DFT results

Crystal	Symmetry	Functional	Remark	Energy of mixing from Fe and Ni in the Im-3m structure [meV/atom]
FeNi3	Fm-3m	DFT (PBEsol)	doubtful: the cell and its end members may not have kept one structure	-40.94